Simulation summary

Compound & Case & Functional & Remark & Result \\
\hline
C11b-MoSi$_2$(110)/F (2.8 nm⁻²)/C11b-MoSi$_2$(110) stack & sequence from the lowest layer up, close-packed atomic rows parallel to each other & RPBE & the same calculation in r2SCAN missed its lab check; an idealized interface; the parted faces rebuild & W$_{sep}$,min 2.51 J/m² \\
Pd3Si-terminated Fe2P-type Pd2Si(0001) / 7.4 Cl atoms per nm² / Pd3Si2-terminated Fe2P-type Pd2Si(0001) junction & bottom-up layer sequence, 0° between close-packed rows, leads aligned with one another & GGA-PBEsol & the same calculation in r2SCAN missed its lab check; an idealized interface; the parted faces rebuild & W$_{sep}$,min 0.62 J/m² \\
Σ65 (970)[001] symmetric tilt grain boundary in bcc Mo & - & RPBE & not checked against measurements & work of separation (W$_{sep}$) 4.18 J/m² \\
Σ3 (111)[1-10] symmetric tilt grain boundary in rock-salt TiN & - & r²SCAN & not checked against measurements & work of separation (W$_{sep}$) 6.63 J/m² \\
Σ51 (117)[1-10] symmetric tilt grain boundary in CsCl-type NiAl & - & RPBE & not checked against measurements & work of separation (W$_{sep}$) 3.18 J/m² \\
(21$\bar{3}$3) twin in AlB$_2$-type TiB$_2$ & - & RPBE & not checked against measurements & work of separation (W$_{sep}$) 2.76 J/m² \\
the Si-terminated fluorite CoSi2(111) / 8.2 B atoms per nm² / Si-terminated fluorite CoSi2(111) junction & listed from the bottom up, close-packed rows parallel, the two leads twinned & GGA-PBEsol & the same calculation in r2SCAN missed its lab check; an idealized interface; the parted faces rebuild & W$_{sep}$,min 3.03 J/m² \\
the Σ5 (001) twist grain boundary in bcc W & - & RPBE & not checked against measurements & work of separation (W$_{sep}$) 4.89 J/m² \\
the Σ3 (112)[1-10] symmetric tilt grain boundary in CsCl-type RhAl & - & RPBE & not checked against measurements & work of separation (W$_{sep}$) 3.22 J/m² \\
fcc Ir asymmetric tilt GB (Σ = 5, boundary planes (670) and (9$\bar{2}$0), tilt axis [001]) & - & GGA-PBEsol & not checked against measurements & work of separation (W$_{sep}$) 5.12 J/m² \\
the Σ13 (431)[-111] symmetric tilt grain boundary in fcc Rh & - & r²SCAN & not checked against measurements; the work of separation may be too high & work of separation (W$_{sep}$) 3.79 J/m² \\
the (321) twin boundary in θ-CuAl2 & - & r²SCAN & not checked against measurements & work of separation (W$_{sep}$) 2.20 J/m² \\